First-principles data

crystal & symmetry & system & theory & result \\
\hline
KNaOsCl$_6$ & P312, trigonal & - & GGA-PBEsol & computed widest gap near the Fermi level 0.335 eV; computed gap between filled and empty levels 0.000 eV \\
Sr$_4$PbS$_5$ & I4/mmm, tetragonal & - & HISS & computed band gap 2.2 eV \\
ordered W$_{1.5}$Mo$_{1.5}$Al & Pmm2, orthorhombic & - & MS1 & density of states within about 0.4 eV of the Fermi level 0.407 states/eV per atom \\
ZrFeRhGa & F$\bar{4}$3m, cubic & (110)-oriented surface, d$_{slab}$ = 4.3 Å & r²SCAN & work function 3.9 eV \\
Fe3Ge & Fm-3m & Pt substituting for Ge, 1 in 8 & r²SCAN & lattice constant a 5.782 Å; mean distance from the doped site to its 8 nearest neighbours 2.534 Å; change in volume per atom 1.546 % \\
Cd$_6$SSe$_4$Te & Cm, monoclinic & neutral H interstitial, calculated in a cell of 36 atoms & r²SCAN & largest shift of a host atom 1.328 Å \\
6H-BaFeO$_3$ & - & Ag incorporated on the Fe sublattice (site 1 of 2), substituted fraction x = 1/6 & GGA-PBEsol & density of states within about 0.4 eV of the Fermi level 0.230 states/eV per atom; spin polarisation near the Fermi level -5.90 %; net spin moment of the cell 16.4 μB; largest spin moment on one atom 3.497 μB \\
Y4InSeS2 & I-4m2 & - & HSE & formation energy -1.7 eV/atom \\